First-principles data

NaBaVF6 (P312) | r2SCAN | maximum atom-resolved spin moment: 1.858 μ_B
tetragonal CaSnO3 (P4/mbm, No. 127) | N12-SX | optical absorption threshold at 10 per micron: 5.308 eV | optical reflectivity at a wavelength of 589 nm: 9.430 % | refractive index n (λ = 589 nm): 1.886 | extinction coefficient κ (λ = 589 nm): 0.000 | refractive index n (λ = 193 nm): 2.194 | extinction coefficient κ (λ = 193 nm): 0.296
orthorhombic FePt5 (Cmmm, No. 65), spins ferromagnetic | PBEsol | a-axis length: 3.861 angstrom | unit-cell edge length b: 11.61 angstrom | c-axis length: 3.895 angstrom | D_calc: 19.61 g/cm^3 | mean distance to the closest neighbouring atom: 2.694 angstrom
rhombohedral Mg2YSbO6 (R3, No. 146) | SevenNet-0 (machine-learned potential) | elastic modulus C44: 76.24 GPa | VRH Poisson's ratio: 0.285 | speed of sound (longitudinal, polycrystalline): 6.978 km/s | polycrystalline transverse sound velocity: 3.829 km/s | elastic-constant Debye temperature TD: 553.0 K
cubic Mn7Ru (Im-3m, No. 229) | PBEsol | D_calc: 8.857 g/cm^3 | mean distance to the closest neighbouring atom: 2.454 angstrom | a-axis length: 5.668 angstrom | average Mn-site bond length (8 nearest neighbors): 2.454 angstrom
orthorhombic MoMn3 (Cmcm, No. 63) | MACE-MPA-0 (machine-learned potential) | V/N: 12.4 Å^3/atom
cubic Au2CuSn (Fm-3m, No. 225), at 6 GPa | r2SCAN (remark: without LO-TO splitting) | maximum zone-center phonon frequency (no LO-TO splitting): 137 cm^-1
orthorhombic SrIrPd (Imma, No. 74) | r2SCAN | formation energy from the elements: -0.46 eV per atom